First-principles data

Q: What does HSE06 give for an I_Te center in cubic zinc telluride?
A: The distance from the I atom to its nearest neighbour, Zn (charge -1) is 2.65 Å and the displacement of the I atom from the lattice site (charge -1) is 0.47 Å.